Simulation summary

1. Si₃₀C₁₀O₅₅H₃₀ model of organosilicate glass (SiCOH) with a methyl-to-silicon ratio of 1:3, reaction Si-CH3 + H2S → Si-SH + CH4 of one molecule with one Si-CH3 bond, site-averaged over 3 representative bonds: r²SCAN+rVV10 (remark: barely checked against measurements; the glass is a bond-switching model; probably about 0.2 eV too low, to judge by coupled cluster on molecules; at some sites the saddle has a second imaginary mode) E(TS) − E(free molecule) − E(empty glass) 2.34 eV, activation energy Ea from the lowest-energy pre-reaction state at the bond 2.74 eV
2. (2×1) Ge(100) with F on every dimer atom, one each, etch step (*Ge)GeF3 + Br(g) → *Ge• + GeBrF3(g) (Br• breaking the last Ge-Ge back bond; once the site has reacted with 2 F2), in-plane supercell area: 1.28 nm2: RPBE//r²SCAN+rVV10 (remark: r2SCAN+rVV10 missed its lab check on barriers; a barrierless path may exist; any barrier to the etchant's arrival is left out; its electronic state is in doubt; semilocal DFT tends to lower or remove radicals' barriers; the saddle covers only a later part of the step; without the halogen atom's spin-orbit coupling) relative energy of the transition state, with the separated reactants as zero -0.89 eV
3. amorphous phase of InGaZnO₄, reaction Ga-O + CH3OH → Ga-OCH3 + H-O of one molecule with one Ga-O bond, attack on Ga with 5 O ligands, at one bond of length 1.91 Å selected for a low TS, leaving O attached to 2 Ga and 1 In at 104° and 105° relative to the bond: rev-vdW-DF2 on r²SCAN+rVV10 geometries (remark: barely checked against measurements; a learned potential made the glass; other bonds change too; probably about 0.2 eV too low, to judge by coupled cluster on molecules; the search is unsure in glasses with a metal) E(TS) − E(free molecule) − E(empty glass) 0.93 eV
4. amorphous hydrogenated silicon carbonitride (a-SiCN:H) containing 21 at.% hydrogen (Si₄₆N₃₂C₂₆H₂₈ model), reaction Si-H + H2 → Si-H + H2 of one molecule with one Si-H bond, at one Si–H bond of length 1.49 Å chosen for a low saddle-point energy, with nearest neighbours 1 H, 1 N and 2 C for the attacked atom and 1 Si for the leaving atom: PBE0-D3(BJ) on r²SCAN+rVV10 geometries (remark: barely checked against measurements; the glass is a bond-switching model; other bonds change too; this glass's gap and easiest reactions may be those of defects; probably about 0.2 eV too low, to judge by coupled cluster on molecules) E(TS) − E(free molecule) − E(empty glass) 2.11 eV, activation energy Ea from the lowest-energy pre-reaction state at the bond 2.28 eV
5. amorphous Si₅₂N₅₆H₁₆ (a model of Si-rich SiN:H at 13 at.% H concentration), reaction Si-H + NH3 → Si-NH2 + H2 of one molecule with one Si-H bond, local environment of one 1.49 Å bond selected for an energetically low transition state: target Si linked to 2 H and 2 N, outgoing H to 1 Si: r²SCAN on r²SCAN+rVV10 geometries (remark: barely checked against measurements; the glass is a bond-switching model; other bonds change too; probably about 0.2 eV too low, to judge by coupled cluster on molecules) E(TS) − E(free molecule) − E(empty glass) 1.03 eV, activation energy Ea from the lowest-energy pre-reaction state at the bond 1.00 eV
6. (001) facet of SnF₄, ligand transfer F* + Ga(CH3)3 → CH3* + GaF(CH3)2, which hands CH3 to a top Sn atom (originally bonded to 6 F), in-plane supercell area: 1.65 nm2: HSE06-D3(BJ)//r²SCAN+rVV10 (remark: r2SCAN+rVV10 missed its lab check on barriers) relative energy of the transition state, with the separated reactants as zero 0.10 eV, activation energy of the reverse reaction, measured from the adsorbed products 2.29 eV
7. borophosphosilicate glass with a 3:2:14 molar ratio of boron to phosphorus to silicon (model composition Si₂₈B₆P₄O₇₅), reaction Si-O + H2S → Si-SH + H-O of one molecule with one Si-O bond, lowest value found among bonds of this type: PBE0-D3(BJ) on r²SCAN+rVV10 geometries (remark: barely checked against measurements; the glass is a bond-switching model; probably about 0.2 eV too low, to judge by coupled cluster on molecules; includes a lasting rearrangement of the glass) E(TS) − E(free molecule) − E(empty glass) 0.99 eV
8. densified amorphous SiO2, reaction Si-O + NH3 → Si-NH2 + H-O of one molecule with one Si-O bond, at one 1.63 Å bond picked for a low product, with the attacked Si bonded to 4 O, and the leaving O to 2 Si at an angle of 138° to the bond: rev-vdW-DF2 on r²SCAN+rVV10 geometries (remark: barely checked against measurements; the glass is a bond-switching model; probably about 0.2 eV too low, to judge by coupled cluster on molecules) E(TS) − E(free molecule) − E(empty glass) 1.28 eV
9. amorphous phase of Al₂SiO₅, reaction Al-O + NH3 → Al-NH2 + H-O of one molecule with one Al-O bond, at one Al–O–Al bridge of 169° chosen for a low-energy transition state and product, scissile bond 1.72 Å, 4 O around the attacked Al, 2 Al around the leaving O: r²SCAN+rVV10 (remark: barely checked against measurements; a learned potential made the glass; other bonds change too; probably about 0.2 eV too low, to judge by coupled cluster on molecules; the search is unsure in glasses with a metal; the attacked bond doesn't fully break) E(TS) − E(free molecule) − E(empty glass) -0.39 eV
10. amorphous GeS2, reaction Ge-S + NH3 → Ge-NH2 + H-S of one molecule with one Ge-S bond, at one 2.42 Å bond picked for a low product, with the attacked Ge bonded to 2 S, and the leaving S to 2 Ge at an angle of 89° to the bond: PBE0-D3(BJ) on r²SCAN+rVV10 geometries (remark: barely checked against measurements; a learned potential made the glass; probably about 0.2 eV too low, to judge by coupled cluster on molecules; the highest of 2 saddles; includes a lasting rearrangement of the glass) E(TS) − E(free molecule) − E(empty glass) 0.29 eV
11. amorphous SiO₂ with one OH group per six Si atoms (Si₃₆O₇₅H₆ model), reaction Si-OH + H2S → Si-SH + H2O of one molecule with one Si-OH bond, for cleavage of one typical Si–O bond of length 1.61 Å, Si center bound to 4 O, departing O bound to 1 H and 1 Si, Si–O–H angle 120°: rev-vdW-DF2 on r²SCAN+rVV10 geometries (remark: barely checked against measurements; the glass is a bond-switching model; probably about 0.2 eV too low, to judge by coupled cluster on molecules) E(TS) − E(free molecule) − E(empty glass) 1.42 eV, activation energy Ea from the lowest-energy pre-reaction state at the bond 1.85 eV
12. amorphous SiOₓ with x = 1.75 (modelled as Si40O70), reaction Si-Si + NH3 → Si-NH2 + H-Si of one molecule with one Si-Si bond, at one 2.32 Å bond picked as typical, with the attacked Si bonded to 3 O and 1 Si, and the leaving Si to 2 O and 2 Si at angles of 106°, 106° and 117° to the bond: rev-vdW-DF2 on r²SCAN+rVV10 geometries (remark: barely checked against measurements; the glass is a bond-switching model; probably about 0.2 eV too low, to judge by coupled cluster on molecules; the search may have missed a lower form) E(TS) − E(free molecule) − E(empty glass) 2.77 eV
13. amorphous porous organosilicate (SiCOH) with a 2:3 molar ratio of methyl groups to silicon (Si₂₇C₁₈O₄₅H₅₄ structural model), reaction Si-O + CH3OH → Si-OCH3 + H-O of one molecule with one Si-O bond, scissile bond 1.63 Å, one site picked for low product energy, Si reaction center bound to 3 O and 1 C, departing O bound to 2 Si at 138° from the scissile bond: r²SCAN+rVV10 (remark: barely checked against measurements; the glass is a bond-switching model; probably about 0.2 eV too low, to judge by coupled cluster on molecules; the highest of 2 saddles; a higher saddle may lie on the way) E(TS) − E(free molecule) − E(empty glass) 1.13 eV, activation energy Ea from the lowest-energy pre-reaction state at the bond 1.52 eV
14. amorphous phase of SnO₂, reaction Sn-O + CH3OH → Sn-OCH3 + H-O of one molecule with one Sn-O bond, lowest value found among bonds of this type: rev-vdW-DF2 on r²SCAN+rVV10 geometries (remark: barely checked against measurements; a learned potential made the glass; probably about 0.2 eV too low, to judge by coupled cluster on molecules; the search is unsure in glasses with a metal; the molecule may have easier ways to react; the attacked bond doesn't fully break) E(TS) − E(free molecule) − E(empty glass) 1.33 eV
15. amorphous phase of CaMgSi₂O₆, reaction Mg-O + NH3 → Mg-NH2 + H-O of one molecule with one Mg-O bond, one representative 1.96 Å Mg–O bond, attacked Mg bonded to 4 O, leaving O bonded to 1 Si, 1 Mg and 1 Ca at 104° and 127° to the bond: rev-vdW-DF2 on r²SCAN+rVV10 geometries (remark: barely checked against measurements; a learned potential made the glass; other bonds change too; probably about 0.2 eV too low, to judge by coupled cluster on molecules; the search is unsure in glasses with a metal; the attacked bond doesn't fully break) E(TS) − E(free molecule) − E(empty glass) 1.86 eV
16. amorphous WO3, reaction W-O + H2 → W-H + H-O of one molecule with one W-O bond, at one 1.7 Å bond picked for a low product, with the attacked W bonded to 4 O, and the leaving O to 1 W: r²SCAN+rVV10 (remark: barely checked against measurements; a learned potential made the glass; its cells are open ones, with large voids; probably about 0.2 eV too low, to judge by coupled cluster on molecules; the search is unsure in glasses with a metal; reducing the cations instead may be far more favourable; the attacked bond doesn't fully break) E(TS) − E(free molecule) − E(empty glass) 1.32 eV, activation energy Ea from the lowest-energy pre-reaction state at the bond 1.42 eV